## NiAg in P$\bar{6}$m2
DFT (LDA) results
DOS(E$_{F}$): 0.888 states/eV per atom
mean Fermi speed: 3.277 10⁵ m/s

## hunchunite (Au$_{2}$Pb), +1.6% biaxial strain parallel to (001), zero out-of-plane strain
EAM (force field) results
lowest zone-center optical phonon frequency (negative if imaginary): 41.36 cm⁻¹

## ordered TiPtSi$_{0.5}$Ge$_{0.5}$ in P$\bar{4}$m2, under uniaxial strain of -2.4% in the [100] direction
hybrid DFT (HSE06) results
calculated minimum direct band gap: 1.514 eV

## ordered Si$_{0.5}$Ge$_{0.5}$ in R3m, biaxial ε$_{∥}$ = +0.8%, (0001) plane
DFT-PBE results
ΔE vs. the undeformed cell: 1.565 meV per atom
⟨σ$_{∥}$⟩ (tension positive): 1.401 GPa

## ordered Sc$_{0.5}$In$_{0.5}$N in C2/m
DFT-PBE results
lowest zone-center optical phonon frequency (negative if imaginary): 119.1 cm⁻¹

## Pt$_{6}$GeSi$_{2}$ in P$\bar{6}$2m
DFT-PBE results
enthalpy of formation: -0.51 eV per atom

## Bi2RuFeO6 in R3
DFT-PBE results
net magnetization: 0.40 μB per atom

## YSeH in P$\bar{6}$m2, biaxial ε$_{∥}$ = +1.5%, (0001) plane
DFT-PBE results
average volume per atom: 17.1 Å³ per atom